Calculated properties

| compound | symmetry | system | functional | remark | result |
|---|---|---|---|---|---|
| second transition state in the aqueous oxidation of the Si-Si bond of SiH(OH)-Si on an edge of a ten-atom cage cut from silicon and capped with H, as on a (100) face (a cluster model of silicon) by H2SO5 | - | 3 further explicit waters, etchant at 1 mol/L, its parts already together, multistep oxidation; at this point: Si-O forms, Si-Si breaks, O-O breaks and H transfer | B3LYP-D4/C-PCM | - | length of the Si–Si bond to the leaving group 2.420 Å; imaginary frequency magnitude 281 cm⁻¹ |
| vapor-phase protonolysis of Sc(N(CH3)2)3 with HBr, yielding Sc(N(CH3)2)2Br + HN(CH3)2 | - | - | ωB97X-D3(BJ) | - | Sc-Br bond length in the first product (bond formed by the reaction) 2.51 Å; MBO of the newly formed Sc–Br bond in product 1 0.93; q_Sc (Hirshfeld, product 1) 0.65 e; length of the newly formed H–N bond in the second product 1.01 Å; Mayer bond order (MBO) of the newly formed H–N bond in the second product 0.98 |
| Si3N4/Si(001) | - | N atom (bonded to 3 Si at 1.71 to 1.83 Å; 3.1 Å from the defect's centre; 0.4 Å into the Si from the interface) at an N vacancy with added 2 F (charge +1; 0.2 Å into the Si from the interface) in a stack | r²SCAN ΔSCF on HSE06 geometries | atoms' shifts narrowly missed their lab check; one small model of the interface | ΔEB(N 1s) relative to the same atom in the defect-free system 0.54 eV |
| vanadium | Im-3m | tensile axis ∥ [100], all other σij = 0 | r2SCAN meta-GGA | past the first instability in r2SCAN | volumetric strain at a tensile strain of 20% 5.8 % |
| amorphous gallium zinc oxide with an atomic Ga:Zn ratio of 1:5 | - | Zn atom (bonded to 3 O at 1.87 to 1.89 Å), pristine structure from quench run 4 | r²SCAN with semicore states | such values missed their lab check; a learned potential made the glass | ⁶⁷Zn NQCC (C_Q) 60.3 MHz |
| amorphous Si2N2O surface with 1.7 NH2/nm², 3.4 OH/nm² and 3.4 NH/nm² | - | etch step (*NH)2(*O)SiF + HF(g) + NH3(g) → (*NH)(*O)SiF2 + *NH2 + NH3(g) (HF breaking the Si-N back bond, with NH3 as the proton's relay), 1.18 nm² cell, at the silicon atom that initially has bonds of 1.59 Å to fluorine, 1.64 Å to oxygen and 1.69 and 1.71 Å to nitrogen and loses the 1.71 Å bond | transition-state theory on rev-vdW-DF2//r²SCAN+rVV10 | r2SCAN+rVV10 missed its lab check on barriers; a higher saddle may lie on the way; a proton is already shared or passed in the adsorbed state; its edge-sharing tetrahedra may be unusually reactive; one patch of a glass that a learned potential made; one site of one small amorphous model; the surface is metastable, as it has a lower form | log10 k (k in s⁻¹, reaction from the adsorbed state, 25 °C) 0.0; log10 k (k in s⁻¹, reaction from the adsorbed state, 250 °C) 5.1; log10 k (k in s⁻¹, reaction from the adsorbed state, 600 °C) 7.8 |
| vanadium nitride | P-6m2 | interstitial beryllium (Be_{i}) | RPBE on r²SCAN geometries | not checked against measurements; a structure wasn't relaxed in its final electronic state | solution energy of Be relative to bulk Be 1.92 eV |
| low-density a-InGaZnO4 (ρ = 4.75 g/cm³) | - | O atom (bonded to 2 In, 1 Ga and 1 Zn; 2.57 Å from the defect) at an O vacancy (charge +2; the missing O was bonded to 3 In and 1 Ga; nearest metals In at 2.0 Å, In at 2.2 Å, Ga at 2.4 Å, In at 2.8 Å and Zn at 3.6 Å) | r2SCAN meta-GGA | such values missed their lab check; a learned potential made the glass; includes a lasting rearrangement of the glass; the sign means little, as η is near 1 | oxygen-17 quadrupolar coupling C_Q 1.93 MHz; asymmetry parameter η of the electric field gradient tensor 0.93 |
| thermal atomic layer deposition of iridium on the Ir(100) surface from Ir(EtCp)(cod) followed by CH3OH | - | doses: 10 Pa for 2 s then 100 Pa for 10 s, with 5 s purges, cod: 1,5-cyclooctadiene | a mean-field microkinetic model on rev-vdW-DF2 (worse than guessing on published processes) | this model missed its lab check; the model has no sink for the precursor's carbon, so any that stays limits growth; no growth of Ir, with solid C favoured; that may be false, as this functional puts deposition too far uphill | net growth per cycle (GPC) of Ir at 100 °C 0.00 atoms/nm²; net growth per cycle (GPC) of Ir at 200 °C 0.00 atoms/nm²; net growth per cycle (GPC) of Ir at 300 °C 0.00 atoms/nm²; net growth per cycle (GPC) of Ir at 400 °C 0.00 atoms/nm² |
| Hf0.75Zr0.25O2 with the monoclinic P21/c structure, Ga acceptors on 12.5% of the cation sublattice, O-site vacancies (3.12%) providing charge compensation | - | cell and ions relaxed to zero stress, single Hf21Zr7Ga4O62 SQS cell | r²SCAN+rVV10 | - | average Born effective charge of Ga 3.46 e; average Born effective charge of Hf 5.08 e; average Born effective charge of Zr 5.13 e; average Born effective charge of O -2.52 e |
| hydroxylated monoclinic HfO2(-111), with 2.3 terminal OH and 2.3 bridging OH per nm² | - | band of the bend of OH bonded to two Hf (the higher in wavenumber of 2 such; 2 modes per cell) at the reacting site before the step O-H* + Si(nPr)Cl3 → O-Si(nPr)Cl2* + HCl, 1.3 nm² cell | DFT (PBEsol) | not checked against measurements | IR intensity per cell with the field normal to the surface 0.7 km/mol |
| P6₃mc phase of InN with 1.39% of its nitrogen atoms replaced by selenium (4.5×10²⁰ cm⁻³) | - | periodic dopants in the neutral charge state, lattice vectors of the r2SCAN-relaxed undoped host, spin-orbit effects omitted | LAK on r²SCAN geometries | not checked against measurements | EF − EC 1.171 eV |